Relaxed structures from a DFT study of a Si dangling bond (backed by one Ge, one O and one Si) near the interface of HfO2/SiO2 on Si0.5Ge0.5(001) strained to Si

They can include metastable forms and reference structures, such as a clean host or a free molecule. Learned potentials proposed many of the starting structures, and made any amorphous part.

A reaction's end (FGe40H5Hf33O130Si82), relaxed in r2SCAN:
291
Lattice="10.8885 0 0 0 10.8885 0 1.0953 -0.3708 38.3968" pbc="T T T"
O 2.818 2.701 0.022
O 8.274 8.083 0.078
Si 4.007 3.813 0.165
Si 9.429 9.223 0.17
Si 3.974 9.351 0.219
Si 1.563 1.691 0.262
Si 1.906 6.983 0.29
Si 7.464 1.769 0.422
Si 9.092 3.579 0.443
Si 7.177 6.919 0.357
Si 2.789 0.026 1.485
Si 5.619 2.7 1.541
Si 0.166 8.069 1.48
Ge 5.552 8.166 1.536
Si 8.442 0.004 1.581
Si 3.011 5.439 1.601
Ge 10.933 2.748 1.677
Si 8.275 5.365 1.692
Si 4.221 1.323 2.899
Ge 1.51 9.476 2.911
Ge 6.972 9.558 2.941
Ge 1.519 4.148 2.986
Si 9.723 6.739 2.959
Ge 9.72 1.278 3.117
Ge 6.896 4.04 3.072
Ge 4.289 6.793 3.058
Si 5.55 -0.018 4.349
Si 2.887 2.693 4.303
Si 8.345 8.129 4.301
Si 8.329 2.693 4.428
Si 0.142 5.444 4.422
Si 2.893 8.182 4.376
Ge 5.611 5.435 4.514
Ge 0.223 10.803 4.468
Ge 6.948 1.316 5.767
Ge 1.588 1.372 5.815
Ge 4.157 4.041 5.805
Si 9.692 4.056 5.803
Ge 1.539 6.804 5.773
Ge 7.038 6.836 5.838
Si 4.245 9.514 5.789
Ge 9.639 9.461 5.797
Si 2.927 -0.015 7.204
Si 8.325 -0.013 7.181
Ge 5.59 2.698 7.193
Si 11.033 2.697 7.197
Si 8.372 5.415 7.209
Si 2.875 5.461 7.203
Ge 11.043 8.127 7.222
Si 5.59 8.162 7.202
Ge 4.244 1.348 8.645
Si 9.671 1.33 8.575
Ge 1.529 4.079 8.583
Ge 6.973 4.079 8.608
Si 4.248 6.78 8.589
Ge 1.541 9.528 8.609
Ge 6.997 9.509 8.595
Ge 9.674 6.772 8.661
Ge 5.657 -0.003 10.046
Si 10.982 -0.043 9.972
Si 8.323 2.671 9.977
Si 2.925 2.781 10.003
Si 5.576 5.425 10
Si 2.925 8.146 9.979
Si 8.337 8.171 10.043
Ge 11.062 5.41 10.069
Ge 1.526 1.345 11.244
Ge 9.603 4.041 11.417
Ge 1.574 6.831 11.433
Ge 6.952 6.781 11.399
Ge 4.279 9.49 11.416
Ge 7.019 1.367 11.506
Si 4.281 4.093 11.455
Si 9.667 9.518 11.452
Si 2.906 0.063 12.651
Ge 11.03 2.617 12.713
Si 8.284 5.443 12.826
Si 2.96 5.492 12.827
Si 11.042 8.169 12.81
Si 8.323 -0.07 12.921
Si 5.608 2.727 12.884
Ge 5.651 8.15 12.916
Ge 1.537 4.055 14.018
Ge 1.601 9.59 14.05
Si 4.228 1.293 14.158
Si 9.68 6.801 14.166
Ge 9.73 1.267 14.265
Ge 6.949 4.101 14.325
Ge 4.191 6.858 14.386
Ge 7.017 9.502 14.481
Si 2.629 2.497 15.375
Si 10.888 5.205 15.352
Si 0.533 0.177 15.527
Si 8.692 2.961 15.501
Si 3.254 8.774 15.538
Si 5.042 10.422 15.52
Si 5.83 5.756 15.662
Si 8.251 7.815 15.772
O 1.555 1.389 15.925
O 9.805 4.093 15.953
O 7.046 6.761 16.08
H 0.753 5.856 16.444
O 3.095 3.294 16.714
O 8.17 2.196 16.843
H 5.281 0.017 16.911
O 11.203 10.264 16.941
O 2.493 8.675 17.017
O 5.114 5.418 17.081
O 8.946 8.049 17.25
Si 1.294 9.361 17.892
O 6.51 3.576 18.238
Si 7.881 2.723 18.347
Si 2.619 3.355 18.264
O 10.053 5.891 18.323
O 1.098 3.962 18.376
Si 5.328 4.65 18.478
Si 9.808 7.481 18.517
O 11.244 8.224 18.554
O 9.265 3.45 18.824
O 2.702 1.867 18.865
O 3.845 4.18 18.966
Si 10.539 4.476 18.972
O 1.974 10.241 19.065
O 7.461 1.508 19.298
O 5.947 5.585 19.645
Si 2.097 0.761 19.861
O 9.025 7.741 19.944
O 0.605 1.306 20.225
O 6.706 10.078 20.312
O 10.774 4.727 20.541
Si 7.568 0.554 20.584
O 9.167 0.278 20.754
Si 6.425 5.199 21.148
O 2.973 0.604 21.203
Si 10.424 1.053 21.385
O 7.874 4.543 21.394
Si 9.237 8.004 21.539
Hf 6.04 8.813 21.65
O 5.331 4.161 21.785
O 6.429 6.674 21.845
O 10.416 8.962 21.886
O 7.12 1.224 21.975
O 3.303 5.77 21.996
O 10.065 2.435 22.231
Hf 9.761 4.483 22.155
O 4.186 8.247 22.201
O 9.363 6.595 22.394
O 7.906 8.588 22.379
O 2.89 3.16 22.504
Si 3.932 4.378 22.533
O 1.591 7.705 22.477
O 11.073 0.294 22.663
Si 3.057 7.199 22.698
O 5.43 10.297 22.903
Hf 3.187 1.05 23.12
Hf 0.729 9.246 23.442
O 11.334 4.832 23.471
O 2.62 9.969 23.611
Hf 7.631 6.659 23.664
Hf 6.619 0.871 23.862
O 4.943 1.979 23.906
O 1.628 1.827 24.064
O 3.883 4.616 24.189
O 6.515 5.032 24.151
Hf 10.474 1.559 24.289
O 8.448 2.003 24.334
O 8.904 4.885 24.276
O 3.393 7.226 24.372
O 5.925 7.64 24.363
Hf 1.883 3.845 24.505
Hf 4.478 9.214 24.453
O 11.503 7.846 24.982
Hf 10.475 6.048 25.067
O 8.778 7.471 25.117
O 10.674 10.618 25.053
O 6.266 10.17 25.214
Hf 7.544 3.628 25.341
Hf 5.084 5.947 25.315
O 3.758 0.354 25.374
O 11.042 3.097 25.587
O 1.428 5.501 25.792
O 6.621 1.695 25.869
Hf 4.581 2.225 26.039
O 2.757 3.033 26.234
O 5.628 4.032 26.262
Hf 2.199 7.34 26.335
O 3.758 8.795 26.352
O 6.743 6.297 26.655
O 3.808 6.051 26.839
O 9.839 6.019 26.942
O 8.653 9.783 26.851
Hf 6.874 -0.221 27.074
Hf 8.351 7.599 27.116
Hf 10.57 10.45 27.11
O 1.501 0.8 27.17
O 8.034 3.785 27.232
O 1.322 9.144 27.188
Hf 3.064 10.497 27.226
O 9.962 1.48 27.346
Hf 0.987 2.743 27.497
O 4.724 0.925 27.671
O 6.53 8.846 27.87
Hf 6.553 4.946 28.23
O 1.99 6.933 28.387
O 10.013 7.954 28.368
O 7.305 1.159 28.507
O 10.427 3.942 28.531
Hf 8.916 2.523 28.692
O 2.278 3.84 28.656
O 4.942 3.717 28.804
Hf 3.43 5.511 28.827
O 8.072 6.184 28.881
Hf 10.008 5.878 29.102
O 5.274 6.441 29.187
O 2.834 9.721 29.187
O 10.663 10.36 29.181
Hf 0.875 8.534 29.301
Hf 5.638 1.905 29.526
O 0.964 1.905 29.645
O 7.338 3.484 29.731
Hf 5.839 8.381 29.71
O 5.452 10.523 29.973
O 3.757 1.539 30.207
O 11.155 6.953 30.447
Hf 2.386 3.01 30.535
O 9.318 1.897 30.587
O 7.499 8.272 30.615
O 2.934 5.192 30.716
Hf 3.637 10.418 30.833
Hf 10.934 0.521 30.894
O 9.576 4.697 31.077
O 0.956 9.401 31.191
O 4.521 8.537 31.271
O 5.898 2.471 31.563
Hf 7.977 3.232 31.721
O 1.938 0.955 31.898
O 1.107 3.739 31.976
Si 7.823 8.399 32.198
Si 10.627 4.542 32.291
O 3.578 3.447 32.362
O 7.062 4.869 32.417
O 9.279 7.847 32.483
Hf 11.28 7.912 32.49
O 9.948 0.112 32.602
O 7.551 9.934 32.605
O 2.457 7.283 32.735
Si 4.858 2.598 32.822
Hf 2.59 5.276 32.782
O 7.862 1.695 32.949
O 6.616 7.527 32.94
O 3.097 9.855 32.904
O 11.289 5.851 32.954
Si 8.466 0.233 33.236
O 4.242 1.122 33.16
Si 2.725 0.491 33.274
O 4.756 6.021 33.344
Hf 4.264 8.1 33.269
O 9.803 3.601 33.376
Si 6.412 5.936 33.401
O 5.448 3.289 34.178
O 11.212 8.703 34.317
O 1.914 0.772 34.608
F 5.121 9.193 34.612
O 2.404 5.104 34.764
O 7.183 5.838 34.831
O 8.313 0.052 34.859
Si 9.99 3.427 35.038
O 3.321 7.483 35.346
O 11.508 2.866 35.409
O 8.789 2.505 35.567
O 9.64 4.908 35.578
O 9.208 7.472 35.585
O 3.492 2.501 35.658
Si 5.12 2.759 35.698
Si 10.716 8.103 35.715
O 6.214 1.543 35.84
Si 1.956 1.929 35.751
Si 8.479 6.039 35.792
Si 7.826 1.219 35.861
Si 2.28 6.255 35.853
O 11.701 6.862 36.085
H 3.747 7.956 36.078
O 5.431 3.759 36.96
O 10.83 9.159 36.976
O 1.865 1.212 37.206
O 2.715 5.743 37.327
O 7.878 5.92 37.299
O 8.163 0.753 37.364
H 5.678 9.531 37.378
H 10.66 3.637 37.51
O 3.952 7.851 38.115

A reaction's end (FGe40H5Hf33O130Si82), relaxed in r2SCAN:
291
Lattice="10.8885 0 0 0 10.8885 0 1.0953 -0.3708 38.3968" pbc="T T T"
O 2.851 2.735 -0.002
O 8.317 8.108 0.062
Si 9.464 9.257 0.145
Si 4.038 3.848 0.16
Si 1.983 7.041 0.243
Si 1.596 1.728 0.251
Si 4.067 9.384 0.309
Si 7.492 1.796 0.427
Si 9.129 3.599 0.443
Si 7.224 6.945 0.353
Si 0.214 8.096 1.439
Si 2.837 0.083 1.486
Si 5.652 2.736 1.541
Si 8.476 0.026 1.573
Si 3.031 5.47 1.581
Ge 5.625 8.171 1.585
Ge 0.082 2.771 1.679
Si 8.321 5.392 1.686
Si 4.261 1.365 2.91
Si 9.774 6.775 2.94
Ge 1.554 9.5 2.887
Ge 1.558 4.175 2.982
Ge 7.03 9.584 2.962
Ge 9.757 1.295 3.112
Ge 6.937 4.071 3.068
Ge 4.318 6.797 3.06
Si 2.924 2.726 4.31
Si 8.4 8.153 4.306
Si 5.589 0.009 4.35
Si 8.366 2.715 4.421
Si 0.177 5.473 4.413
Si 2.929 8.205 4.365
Ge 5.645 5.45 4.518
Ge 0.266 10.819 4.457
Ge 6.985 1.341 5.767
Ge 1.621 1.393 5.809
Ge 4.195 4.062 5.816
Si 9.727 4.081 5.795
Ge 1.576 6.828 5.768
Ge 7.076 6.859 5.832
Si 4.279 9.536 5.782
Ge 9.688 9.484 5.802
Si 2.959 0.005 7.199
Si 8.362 0.008 7.178
Ge 5.625 2.715 7.199
Si 11.065 2.718 7.191
Si 8.403 5.435 7.204
Si 2.909 5.485 7.202
Ge 11.083 8.145 7.226
Si 5.625 8.183 7.196
Ge 4.274 1.364 8.644
Si 9.704 1.351 8.573
Ge 1.561 4.098 8.578
Ge 7.006 4.1 8.608
Si 4.282 6.803 8.588
Ge 1.576 9.548 8.611
Ge 7.03 9.529 8.59
Ge 9.705 6.79 8.657
Ge 5.687 0.012 10.044
Si 11.012 -0.025 9.971
Si 8.353 2.688 9.976
Si 2.953 2.798 10
Si 5.605 5.443 9.999
Si 2.956 8.164 9.98
Si 8.366 8.188 10.039
Ge 11.09 5.425 10.066
Ge 1.555 1.363 11.244
Ge 9.633 4.057 11.416
Ge 1.601 6.846 11.43
Ge 6.98 6.799 11.396
Ge 4.308 9.507 11.416
Si 9.694 9.534 11.45
Ge 7.045 1.382 11.504
Si 4.307 4.109 11.453
Si 2.933 0.079 12.651
Ge 11.054 2.631 12.713
Si 2.983 5.504 12.825
Si 8.311 5.458 12.823
Si 11.066 8.181 12.807
Si 8.347 -0.057 12.919
Si 5.632 2.739 12.882
Ge 5.676 8.163 12.915
Ge 1.559 4.068 14.021
Ge 1.625 9.602 14.045
Si 4.252 1.307 14.161
Si 9.702 6.813 14.168
Ge 9.751 1.28 14.264
Ge 6.973 4.115 14.319
Ge 4.214 6.871 14.383
Ge 7.039 9.516 14.48
Si 2.647 2.505 15.376
Si 10.907 5.216 15.355
Si 0.552 0.184 15.522
Si 8.709 2.973 15.5
Si 3.273 8.784 15.537
Si 5.062 10.433 15.522
Si 5.849 5.765 15.658
Si 8.267 7.826 15.77
O 1.575 1.394 15.925
O 9.825 4.101 15.957
O 7.062 6.772 16.082
H 0.77 5.865 16.451
O 3.104 3.297 16.722
O 8.173 2.209 16.839
H 5.303 0.026 16.913
O 11.217 10.267 16.934
O 2.506 8.678 17.013
O 5.131 5.415 17.074
O 8.959 8.06 17.25
Si 1.305 9.364 17.886
Si 7.88 2.722 18.346
Si 2.619 3.361 18.267
O 6.501 3.563 18.25
O 10.058 5.896 18.324
O 1.096 3.965 18.377
Si 5.329 4.651 18.473
Si 9.817 7.487 18.515
O 11.254 8.229 18.554
O 9.26 3.456 18.825
O 2.7 1.878 18.88
O 3.842 4.194 18.966
Si 10.537 4.479 18.97
O 1.985 10.244 19.059
O 7.472 1.499 19.293
O 5.948 5.587 19.64
Si 2.095 0.761 19.863
O 9.028 7.742 19.941
O 0.596 1.292 20.224
O 6.693 10.075 20.312
O 10.769 4.725 20.541
Si 7.559 0.549 20.584
O 9.157 0.266 20.764
Si 6.415 5.194 21.143
O 2.965 0.598 21.208
Si 10.415 1.043 21.385
O 7.862 4.537 21.396
Si 9.229 7.998 21.538
Hf 6.028 8.807 21.646
O 5.317 4.157 21.776
O 6.415 6.668 21.844
O 10.404 8.956 21.894
O 7.105 1.217 21.975
O 3.288 5.764 21.99
O 10.056 2.426 22.23
Hf 9.751 4.474 22.15
O 4.174 8.24 22.202
O 9.352 6.587 22.392
O 7.894 8.58 22.374
O 2.878 3.152 22.502
Si 3.919 4.372 22.526
O 1.578 7.698 22.477
O 11.064 0.285 22.665
Si 3.044 7.192 22.695
O 5.421 10.286 22.906
Hf 3.176 1.043 23.123
Hf 0.719 9.238 23.445
O 11.322 4.824 23.469
O 2.609 9.961 23.613
Hf 7.617 6.649 23.659
Hf 6.607 0.86 23.865
O 4.932 1.97 23.912
O 1.614 1.82 24.061
O 6.501 5.022 24.144
O 3.868 4.611 24.181
Hf 10.46 1.546 24.287
O 8.435 1.992 24.332
O 8.89 4.876 24.272
O 3.378 7.218 24.37
O 5.911 7.631 24.36
Hf 1.872 3.836 24.5
Hf 4.465 9.204 24.453
O 11.491 7.836 24.983
Hf 10.46 6.04 25.061
O 8.763 7.465 25.112
O 10.66 10.607 25.058
O 6.246 10.159 25.221
Hf 7.532 3.618 25.336
Hf 5.07 5.937 25.308
O 3.741 0.347 25.379
O 11.025 3.085 25.583
O 1.41 5.489 25.792
O 6.609 1.683 25.874
Hf 4.571 2.211 26.049
O 2.744 3.017 26.224
O 5.617 4.024 26.252
Hf 2.184 7.327 26.335
O 3.743 8.783 26.355
O 6.728 6.284 26.645
O 3.789 6.035 26.831
O 8.628 9.779 26.848
O 9.818 6.005 26.934
Hf 6.843 -0.236 27.087
Hf 8.326 7.597 27.108
Hf 10.548 10.428 27.113
O 1.481 0.784 27.168
O 8.024 3.768 27.228
O 1.307 9.128 27.192
Hf 3.045 10.483 27.228
O 9.949 1.462 27.354
Hf 0.965 2.723 27.483
O 4.719 0.896 27.674
O 6.523 8.823 27.884
Hf 6.537 4.926 28.213
O 10 7.955 28.345
O 1.971 6.912 28.394
O 7.294 1.144 28.516
O 10.416 3.924 28.525
O 2.268 3.8 28.641
Hf 8.904 2.506 28.7
O 4.933 3.675 28.77
Hf 3.405 5.48 28.815
O 8.049 6.183 28.87
Hf 9.981 5.864 29.077
O 5.251 6.396 29.171
O 2.796 9.73 29.19
O 10.645 10.343 29.195
Hf 0.859 8.521 29.303
Hf 5.626 1.891 29.528
O 0.948 1.878 29.66
O 7.325 3.481 29.726
Hf 5.792 8.335 29.715
O 5.438 10.494 29.98
O 3.756 1.518 30.213
O 11.094 6.946 30.439
Hf 2.38 2.976 30.521
O 9.305 1.893 30.595
O 2.934 5.12 30.701
O 7.407 8.204 30.694
Hf 3.635 10.374 30.84
Hf 10.922 0.501 30.904
O 9.559 4.68 31.057
O 4.432 8.483 31.216
O 0.936 9.371 31.21
O 5.872 2.519 31.56
Hf 7.952 3.257 31.718
O 1.969 0.873 31.906
O 1.077 3.701 31.968
Si 10.599 4.515 32.274
Si 7.733 8.411 32.263
O 3.522 3.389 32.393
O 7.095 4.939 32.404
O 9.194 7.852 32.531
Hf 11.185 7.88 32.468
O 9.904 0.1 32.594
O 2.416 7.224 32.578
O 7.483 9.961 32.624
Si 4.852 2.609 32.835
Hf 2.537 5.196 32.777
O 7.827 1.714 32.941
O 11.257 5.824 32.943
O 3.214 9.848 33.01
O 6.522 7.601 33.082
Si 8.429 0.254 33.236
O 4.279 1.122 33.195
Si 2.762 0.49 33.301
O 4.742 5.957 33.264
Hf 4.072 7.968 33.285
O 9.78 3.593 33.37
Si 6.391 5.949 33.417
O 5.458 3.324 34.171
O 11.218 8.716 34.268
O 1.913 0.817 34.597
O 2.455 5.192 34.74
O 7.193 5.847 34.836
O 8.283 0.071 34.859
Si 9.994 3.443 35.034
O 3.418 7.613 35.136
O 11.519 2.9 35.391
O 3.502 2.547 35.644
O 8.796 2.519 35.561
O 9.655 4.923 35.57
O 9.27 7.472 35.577
Si 1.968 1.97 35.745
Si 5.13 2.802 35.698
Si 10.772 8.131 35.697
O 6.213 1.573 35.834
Si 8.501 6.06 35.788
Si 2.453 6.444 35.76
H 4.34 10.538 35.841
Si 7.825 1.243 35.871
H 3.72 10.126 35.85
O 11.833 6.963 36.058
O 10.842 9.205 36.947
O 5.462 3.796 36.953
O 1.881 1.258 37.201
O 2.896 5.886 37.225
O 7.904 5.954 37.297
O 8.181 0.79 37.369
F 5.908 9.565 37.402
H 10.695 3.649 37.507
O 4.051 7.929 38.224

A reaction's end (FGe40H3Hf33O130Si82), relaxed in r2SCAN:
289
Lattice="10.8885 0 0 0 10.8885 0 1.0953 -0.3708 38.3968" pbc="T T T"
O 2.841 2.744 0.007
O 8.31 8.116 0.054
Si 9.457 9.264 0.141
Si 4.032 3.853 0.163
Si 1.585 1.74 0.265
Si 1.957 7.035 0.25
Si 7.215 6.954 0.343
Si 4.014 9.416 0.273
Si 7.485 1.802 0.427
Si 9.115 3.612 0.44
Si 0.195 8.098 1.444
Si 2.813 0.095 1.5
Si 5.643 2.739 1.541
Ge 5.605 8.205 1.535
Si 8.472 0.036 1.572
Si 3.022 5.475 1.583
Ge 0.067 2.789 1.68
Si 8.305 5.403 1.685
Si 4.249 1.373 2.913
Si 9.755 6.782 2.944
Ge 1.533 9.505 2.892
Ge 7.012 9.593 2.945
Ge 1.547 4.186 2.986
Ge 4.313 6.827 3.036
Ge 9.747 1.308 3.113
Ge 6.924 4.079 3.067
Si 5.579 0.016 4.346
Si 2.912 2.735 4.311
Si 8.379 8.163 4.301
Si 8.354 2.726 4.421
Si 0.166 5.482 4.414
Si 2.919 8.215 4.361
Ge 5.63 5.472 4.503
Ge 0.252 10.83 4.459
Ge 6.974 1.35 5.764
Ge 1.611 1.402 5.81
Ge 4.184 4.08 5.807
Si 9.716 4.089 5.795
Ge 1.566 6.839 5.765
Ge 7.062 6.867 5.83
Si 4.268 9.545 5.78
Ge 9.669 9.494 5.797
Si 2.949 0.013 7.198
Si 8.349 0.018 7.178
Ge 5.613 2.729 7.191
Si 11.054 2.726 7.191
Si 8.392 5.444 7.202
Si 2.897 5.495 7.2
Si 5.612 8.191 7.195
Ge 11.07 8.157 7.219
Ge 4.265 1.376 8.639
Si 9.693 1.359 8.572
Ge 1.551 4.107 8.576
Ge 6.995 4.108 8.606
Si 4.271 6.811 8.587
Ge 7.018 9.537 8.589
Ge 1.564 9.556 8.608
Ge 9.695 6.799 8.653
Ge 5.676 0.022 10.041
Si 11.002 -0.017 9.969
Si 8.342 2.697 9.975
Si 2.943 2.807 9.998
Si 5.595 5.452 9.998
Si 2.944 8.172 9.979
Si 8.356 8.196 10.037
Ge 11.08 5.434 10.063
Ge 1.545 1.371 11.242
Ge 9.623 4.065 11.414
Ge 6.971 6.806 11.395
Ge 1.591 6.854 11.429
Ge 4.298 9.515 11.414
Si 9.684 9.542 11.448
Ge 7.036 1.39 11.502
Si 4.298 4.117 11.451
Si 2.923 0.086 12.649
Ge 11.046 2.64 12.712
Si 2.974 5.512 12.824
Si 8.301 5.465 12.822
Si 11.056 8.189 12.806
Si 8.337 -0.05 12.918
Si 5.623 2.747 12.881
Ge 5.667 8.171 12.913
Ge 1.551 4.075 14.021
Ge 1.616 9.609 14.043
Si 4.243 1.313 14.158
Si 9.694 6.82 14.167
Ge 9.744 1.287 14.262
Ge 6.965 4.121 14.319
Ge 4.206 6.877 14.381
Ge 7.031 9.523 14.479
Si 2.64 2.51 15.375
Si 10.898 5.222 15.354
Si 0.545 0.191 15.522
Si 8.702 2.978 15.5
Si 3.265 8.79 15.534
Si 5.054 10.44 15.52
Si 5.841 5.771 15.658
Si 8.26 7.832 15.77
O 1.567 1.401 15.924
O 9.816 4.108 15.956
O 7.054 6.779 16.081
H 0.761 5.872 16.45
O 3.1 3.3 16.721
O 8.169 2.212 16.839
H 5.292 0.034 16.911
O 11.21 10.274 16.934
O 2.499 8.683 17.01
O 5.127 5.42 17.076
O 8.952 8.062 17.251
Si 1.298 9.369 17.884
O 6.497 3.565 18.249
Si 7.877 2.724 18.346
Si 2.616 3.364 18.267
O 10.055 5.899 18.326
O 1.093 3.967 18.376
Si 5.326 4.653 18.474
Si 9.812 7.49 18.515
O 11.248 8.235 18.552
O 9.257 3.459 18.825
O 2.699 1.881 18.881
O 3.839 4.197 18.966
Si 10.534 4.481 18.97
O 1.981 10.248 19.057
O 7.47 1.502 19.296
O 5.947 5.587 19.641
Si 2.094 0.763 19.863
O 9.025 7.744 19.943
O 0.597 1.294 20.228
O 6.694 10.075 20.313
O 10.768 4.724 20.542
Si 7.559 0.55 20.585
O 9.157 0.266 20.763
Si 6.416 5.193 21.144
O 2.966 0.597 21.208
Si 10.415 1.042 21.387
O 7.864 4.536 21.396
Si 9.229 7.997 21.539
Hf 6.03 8.806 21.647
O 5.32 4.155 21.777
O 6.418 6.666 21.846
O 10.406 8.953 21.895
O 7.107 1.216 21.977
O 3.291 5.762 21.992
O 10.056 2.424 22.233
Hf 9.752 4.472 22.152
O 4.177 8.237 22.205
O 9.352 6.585 22.393
O 7.895 8.58 22.376
O 2.881 3.149 22.504
Si 3.922 4.37 22.528
O 1.581 7.696 22.479
O 11.063 0.282 22.667
Si 3.047 7.189 22.697
O 5.422 10.285 22.907
Hf 3.18 1.04 23.123
Hf 0.721 9.236 23.446
O 11.324 4.821 23.47
O 2.611 9.96 23.614
Hf 7.619 6.647 23.661
Hf 6.609 0.856 23.867
O 4.935 1.967 23.915
O 1.616 1.816 24.061
O 6.504 5.019 24.145
O 3.871 4.609 24.183
Hf 10.463 1.543 24.29
O 8.438 1.988 24.335
O 8.893 4.873 24.274
O 3.38 7.215 24.372
O 5.914 7.627 24.364
Hf 1.875 3.832 24.501
Hf 4.468 9.201 24.455
O 11.494 7.832 24.985
Hf 10.463 6.036 25.062
O 8.766 7.461 25.114
O 10.664 10.603 25.061
O 6.25 10.155 25.222
Hf 7.535 3.615 25.338
Hf 5.074 5.933 25.311
O 3.746 0.342 25.381
O 11.029 3.08 25.585
O 1.413 5.485 25.793
O 6.612 1.678 25.876
Hf 4.575 2.206 26.052
O 2.747 3.013 26.225
O 5.62 4.019 26.255
Hf 2.188 7.322 26.336
O 3.747 8.778 26.357
O 6.733 6.278 26.648
O 3.792 6.031 26.833
O 9.822 6 26.935
O 8.632 9.774 26.851
Hf 6.847 -0.242 27.088
Hf 8.331 7.592 27.111
Hf 10.552 10.423 27.116
O 1.485 0.779 27.173
O 8.029 3.763 27.23
O 1.311 9.123 27.194
Hf 3.05 10.478 27.231
O 9.954 1.456 27.357
Hf 0.97 2.719 27.484
O 4.723 0.891 27.678
O 6.526 8.817 27.884
Hf 6.541 4.919 28.216
O 10.004 7.95 28.346
O 1.974 6.907 28.396
O 7.298 1.137 28.518
O 10.421 3.918 28.526
O 2.273 3.795 28.643
Hf 8.908 2.499 28.702
O 4.937 3.668 28.774
Hf 3.409 5.476 28.817
O 8.055 6.176 28.872
Hf 9.987 5.858 29.078
O 5.256 6.389 29.172
O 2.801 9.724 29.192
O 10.651 10.338 29.199
Hf 0.865 8.516 29.305
Hf 5.63 1.884 29.531
O 0.957 1.871 29.668
O 7.33 3.474 29.727
Hf 5.797 8.328 29.716
O 5.443 10.486 29.984
O 3.761 1.51 30.22
O 11.1 6.941 30.44
Hf 2.389 2.973 30.524
O 9.311 1.887 30.596
O 2.938 5.118 30.704
O 7.413 8.199 30.693
Hf 3.64 10.365 30.844
Hf 10.931 0.495 30.909
O 9.567 4.674 31.056
O 4.435 8.472 31.214
O 0.948 9.365 31.213
O 5.879 2.513 31.563
Hf 7.959 3.248 31.719
O 1.976 0.862 31.923
O 1.085 3.694 31.97
Si 10.606 4.508 32.274
Si 7.74 8.404 32.262
O 3.529 3.385 32.394
O 7.103 4.932 32.399
O 9.201 7.844 32.53
Hf 11.193 7.873 32.469
O 9.909 0.096 32.597
O 2.423 7.219 32.586
O 7.491 9.954 32.625
Si 4.859 2.607 32.839
Hf 2.542 5.19 32.781
O 7.832 1.706 32.943
O 11.263 5.817 32.944
O 3.241 9.841 33.019
O 6.529 7.593 33.08
Si 8.435 0.247 33.239
O 4.29 1.121 33.206
Si 2.777 0.479 33.311
O 4.751 5.948 33.264
Hf 4.085 7.958 33.288
O 9.786 3.583 33.367
Si 6.401 5.94 33.414
O 5.461 3.327 34.174
O 11.22 8.72 34.264
O 1.948 0.779 34.627
O 2.463 5.196 34.743
O 7.207 5.838 34.83
O 8.288 0.065 34.861
Si 10.003 3.431 35.031
O 3.439 7.612 35.142
O 11.528 2.879 35.38
O 8.803 2.511 35.562
O 9.67 4.915 35.564
O 9.281 7.465 35.572
O 3.507 2.541 35.65
Si 5.135 2.799 35.7
Si 10.779 8.135 35.694
O 6.219 1.574 35.831
Si 1.977 1.955 35.752
Si 8.516 6.051 35.782
Si 2.464 6.448 35.763
Si 7.827 1.239 35.871
O 11.846 6.974 36.056
O 10.839 9.21 36.945
O 5.461 3.794 36.956
O 1.88 1.256 37.212
O 2.891 5.88 37.228
O 7.916 5.945 37.289
F 5.736 9.628 37.319
O 8.176 0.786 37.371
H 10.688 3.657 37.504
O 4.004 7.937 38.236
